Simulation summary

Task: estimate the r2SCAN0 result for KAg$_{11}$V$_4$O$_{16}$ in Pbca, No. 61.
Answer: atomic volume 14.5 Å³/atom